Simulation summary

| compound | symmetry | case | theory | remark | result |
|---|---|---|---|---|---|
| BaSr4Au2O8 | I4/mmm | K on Ba's site, in the growth that favours it most | r2SCAN with HSE06 band edges | further charges may be stable | formation energy with Fermi level at valence band top (charge 0) 1.05 eV; formation energy with Fermi level at valence band top (charge -1) 1.63 eV |
| Ruddlesden–Popper Zr2Ba3O7 | - | F-for-O substitution, at (0, 0, 0.31), Wyckoff 4e, for the growth condition that minimizes the defect's E_f | r2SCAN with HSE06 band edges | - | formation energy with Fermi level at valence band top (charge +1) -3.64 eV; formation energy with Fermi level at valence band top (charge 0) 1.04 eV |
| ZnAs | Pbca | S-for-As substitution, under the most favorable growth conditions for the defect | r2SCAN with HSE06 band edges | - | formation energy with Fermi level at valence band top (charge +1) 1.19 eV; formation energy with Fermi level at valence band top (charge 0) 1.93 eV; formation energy with Fermi level at valence band top (charge -1) 2.33 eV |
| Ba3Si2As4 | C2/c | H at an interstitial site, under the most favorable growth conditions for the defect | r2SCAN+rVV10 with HSE06 band edges | - | formation energy with Fermi level at valence band top (charge +1) 0.43 eV; formation energy with Fermi level at valence band top (charge -1) 2.02 eV |